Computed values

| formula | system | theory | remark | Ea relative to separately adsorbed reactants [eV] |
|---|---|---|---|---|
| the reaction CH2CC* + O* → CHCC* + OH* on Ru(10-11) | - | r2SCAN+rVV10//rev-vdW-DF2 | the same calculation in rev-vdW-DF2 missed its lab check | 1.75 |
| Mo(acac)3* + O* → Mo(CH3C(O)CC(CH3)O)(acac)2* + OH* on Mo(110) | acac: acetylacetonate | rev-vdW-DF2 | this method missed its lab check; the barrier may be too low, as DFT didn't follow the whole path | 1.73 |
| the reaction Rh(CH2CHCH2)3* + O* → Rh(CH2CHCH2)2(CH2CHCH)* + OH* on Rh(111) precovered with 10.2 O per nm² | 1.57 nm² cell | RPBE//rev-vdW-DF2 | - | 1.71 |